Computed values

1. Y3MgZn8 intermetallic [R3m, #160]: r2SCAN formation energy -0.33 eV/atom
2. Pd5CuAu6 intermetallic [Cmmm, #65]: r2SCAN formation energy -0.09 eV/atom